Zr₂AlC MAX phase, neutral antisite Al on the Zr sublattice, relative to the pure elements, supercell of 32 atoms | DFT-PBEsol | formation energy 2.1 eV
ordered ZnS₀.₆Se₀.₄ [Cm], neutral vacancy on the S sublattice (site 1 of 3), relative to the pure elements, supercell of 30 atoms | PET-OMAD-S (machine-learned potential) | formation energy 3.6 eV
ordered Hf₀.₂₅Zr₀.₂₅Ti₀.₅O₂ [Cm], neutral vacancy on the O sublattice (site 2 of 8), relative to the pure elements, supercell of 36 atoms | MACE-MPA-0+D3(BJ) (machine-learned potential) | formation energy 5.6 eV
α-lead(II) oxide, neutral vacancy on the Pb sublattice, (001) biaxial strain ε = -1.5%, 32-atom cell, O-rich limit | r2SCAN+rVV10 (remark: doubtful: it includes the strain energy of another functional's geometry) | formation energy 2.0 eV